1. (001) surface of B-containing Si at −4% strain and a relative I chemical potential of −0.35 eV: LDA surface free energy 0.574 J/m², average surface stress -0.0527 N/m, chemical-potential margin to the nearest phase boundary 0.69 eV, ΔE (segregation) 0.197 eV